DFT results

We ran r2SCAN on Au2 Nb5 (space group I4/mmm) and found that its ΔEf is -0.12 eV/atom. When In2 Sc1 Zn1 (space group Ama2) is calculated with r2SCAN, the Sc 3d orbital occupancy per atom is 2.1, the scandium 3d band centre (filled states only, Fermi level at zero) is -1.72 eV, the Zn 3d orbital occupancy per atom is 10, the zinc 3d band centre (filled states only, Fermi level at zero) is -7.48 eV, the In 5s orbital occupancy per atom is 1.2 and the indium 5s band centre (filled states only, Fermi level at zero) is -5.86 eV. We ran r²SCAN+rVV10 shifted to the HSE06 gap on hexagonal Rb3Sb and found that its ordinary index no at 589 nm (E ⊥ c) is 2.01 and its refractive index at 589 nm for light polarized along c is 3.02. When As1 I6 Mg1 Rb1 (space group P312) is calculated with r²SCAN+rVV10 shifted to the HSE06 gap, the ordinary index no at 589 nm (E ⊥ c) is 2.50 and the refractive index at 589 nm for light polarized along c is 2.38.